Within r2SCAN, SnRh₅Sc₆ (Immm) is found to have a Sc 3d PDOS at EF (states/eV/Sc atom) of 0.26, a Rh 4d PDOS at EF (states/eV/Rh atom) of 0.40, a Sn 5s PDOS at EF (states/eV/Sn atom) of 0.074 and a Sn 5p PDOS at EF (states/eV/Sn atom) of 0.32.

Sc2HfRh3Ge3 (Amm2) was studied in r2SCAN, where its Sc 3d PDOS at EF (states/eV/Sc atom) equals 0.48, its Hf 5d PDOS at EF (states/eV/Hf atom) equals 0.63, its Rh 4d PDOS at EF (states/eV/Rh atom) equals 0.56, its Ge 4s PDOS at EF (states/eV/Ge atom) equals 0.030 and its Ge 4p PDOS at EF (states/eV/Ge atom) equals 0.21.

AlCuPt (Fdd2) was studied in r2SCAN, where its Pt 5d PDOS at EF (states/eV/Pt atom) equals 0.15, its Cu 3d PDOS at EF (states/eV/Cu atom) equals 0.051 and its Al 3p PDOS at EF (states/eV/Al atom) equals 0.19.

Pt₂MgCa (Pmmm) was studied in r2SCAN, where its Ca 3d PDOS at EF (states/eV/Ca atom) equals 0.19 and its Pt 5d PDOS at EF (states/eV/Pt atom) equals 0.13.

SnIn₃Ni (C2/m) was studied in r2SCAN, where its Ni 3d PDOS at EF (states/eV/Ni atom) equals 0.33, its In 5s PDOS at EF (states/eV/In atom) equals 0.097, its In 5p PDOS at EF (states/eV/In atom) equals 0.33, its Sn 5s PDOS at EF (states/eV/Sn atom) equals 0.074 and its Sn 5p PDOS at EF (states/eV/Sn atom) equals 0.43.

In₂PtRhBa (P4/nmm) was studied in r2SCAN, where its Ba 5d PDOS at EF (states/eV/Ba atom) equals 0.39, its Rh 4d PDOS at EF (states/eV/Rh atom) equals 0.29, its Pt 5d PDOS at EF (states/eV/Pt atom) equals 0.25, its In 5s PDOS at EF (states/eV/In atom) equals 0.073 and its In 5p PDOS at EF (states/eV/In atom) equals 0.48.

Within r2SCAN, Zr2Ir4GaSi3 (P-4m2) is found to have a Zr 4d PDOS at EF (states/eV/Zr atom) of 1.14, an Ir 5d PDOS at EF (states/eV/Ir atom) of 0.34, a Ga 4s PDOS at EF (states/eV/Ga atom) of 0.044, a Ga 4p PDOS at EF (states/eV/Ga atom) of 0.31 and a Si 3p PDOS at EF (states/eV/Si atom) of 0.18.

Ca2ZnOsO6 (P21/c) was studied in r2SCAN, where its Ca 3d PDOS at EF (states/eV/Ca atom) equals 0.043, its Zn 3d PDOS at EF (states/eV/Zn atom) equals 0.022, its Os 5d PDOS at EF (states/eV/Os atom) equals 1.34 and its O 2p PDOS at EF (states/eV/O atom) equals 0.24.